Simulation summary

With r2SCAN meta-GGA, we obtain for a Pb-on-Na substitution in OsNaKCl₆ (space group P312, no. 149) (1 in 6) a total spin magnetic moment of the cell of 11 Bohr magnetons and a max. atomic spin moment m_s of 1.335 Bohr magnetons.

With LDA+SOC, we obtain for the HgBeS₂ (112̄0) surface (space group R3m, no. 160) (5.6 Å film) an E_vac − E_CBM of 4.6 eV.

With HSE06 hybrid DFT, we obtain for an Ir-on-Co substitution in L21 AlCo₂Ta (1 in 16) an electronic density of states near the Fermi level (within about 0.4 eV) of 0.164 states/eV per atom, a spin polarization near the Fermi level of 70.43 %, a total spin magnetic moment of the cell of 16 Bohr magnetons and a max. atomic spin moment m_s of 1.459 Bohr magnetons.

Calculations on Fe₂Mg (space group Fd3̄m, no. 227) with r2SCAN-L yield an electronic density of states near the Fermi level (within about 0.4 eV) of 0.935 states/eV per atom, a spin polarization near the Fermi level of -38.19 % and a max. atomic spin moment m_s of 2.420 Bohr magnetons.